Simulation summary

formula; space group; functional; adsorption energy of whole CO in RPBE [eV]
ErNiBC(001); P4/nmm; RPBE; -0.92